First-principles data

r2SCAN+SOC run on Ni2FeGe [P4/mmm] finished: magnetic anisotropy constant = 1.55 MJ/m³, magnetic anisotropy energy = 0.45 meV per magnetic atom